| crystal | symmetry | theory | result |
|---|---|---|---|
| LiAuBr4 | P21/c | r2SCAN+rVV10 | mean electron effective mass 0.93 m_e |
| ZrP2S7 | Fddd | r2SCAN+rVV10 | elastic constant (C44) 18.6 GPa; elastic constant (C55) 12.7 GPa; elastic constant (C66) 11.7 GPa |
| RbTl2Ni2F7 | I4/mmm | r2SCAN+U | sizes of spin moments (with spin-orbit coupling, Ni) 1.73 μB |
| Ti2NbFe | P4/mmm | r2SCAN | log moment slope with log volume 5.14; hydrostatic bulk modulus 137 GPa |
| Ge3Te2Se | P3m1 | GW (G₀W₀@r2SCAN) | theoretical band gap 0.72 eV |
| LiMnF4·H2O | Pnma | r2SCAN+U | hole mass (along a) 3.1 m_e; hole mass (along c) 3.3 m_e; hole mass (along b) 9.5 m_e |
| K3BiSc2Se6 | C2/m | r2SCAN+rVV10 shifted to the HSE06 gap | refractive index at long wavelengths 2.53; electronic permittivity 6.38; refractive index at 589 nm 2.74; birefringence at long wavelengths 0.235; birefringence at 589 nm 0.338; Abbe number 8.6 |
| HoNiGa | Pnma | r2SCAN | width of hyperbolic range 0.00 eV; mean interband ε2 from 800 to 2500 nm 42 |